Simulation summary

We ran DFT-HSE06 on cubic titanium (space group Pm3̄n, No. 223) and found that its theoretical band-gap energy is 0.00 eV. When Ti (hexagonal) is measured, the band gap is 0 eV (a metal, no gap).
When tetragonal Ru₂Fe (space group I4/mmm, No. 139) is calculated with WC, the density of states within about 0.4 eV of the Fermi energy is 1.088 states/eV per atom and the maximum local spin moment is 1.874 μB.
When rhombohedral Sn₄CuPd₂ (space group R3̄m, No. 166) (+3% (112̄0) biaxial strain) is calculated with WC, the average volume per atom is 21.2 Å³/atom.
When tetragonal Mn₄Si₇ (space group P4̄c2, No. 116) (uniaxially strained by +1.6% along [001]) is calculated with HISS, the average electron effective mass is 1.18 m_e.
When cubic Nb₃Ba₄LiO₁₂ (space group Im3̄m, No. 229) is calculated with SevenNet-0 (machine-learned potential), the bulk elastic modulus is 122 GPa.
We ran DFT-HSE06 on trigonal WNb₅C₃N₃ (space group P3m1, No. 156) (remark: doubtful: it includes the strain energy of another functional's geometry) and found that its formation energy per atom is -0.75 eV/atom.
We ran vdW-DF-cx on C3H3IO2 (space group Cmce) (at 1 GPa) and found that its hole effective mass (harmonic mean over directions) is 2.496 m_e.
When CoPt6Pd5 (space group Cmmm) is calculated with EAM (force field), the average volume per atom is 14.5 Å³/atom.
When tetragonal ordered Cu₃Sn₀.₅Ge₀.₅ (space group P4/mmm, No. 123) is calculated with DFT-HSE06 (remark: without LO-TO splitting), the highest-frequency Γ mode without LO–TO splitting is 201 cm-1.
When NbRe2Se2Te4 (space group P3m1) is calculated with rVV10, the formation energy per atom is -0.08 eV/atom.
When cubic CaGeSe₂ (space group Fd3̄m, No. 227) is calculated with DFT-PBEsol, the formation energy per atom is -1.08 eV/atom.
When tetragonal PdFe₅Mn₂ (space group P4mm, No. 99) is calculated with MGGAC, the net magnetic moment μ is 2.41 μB per atom.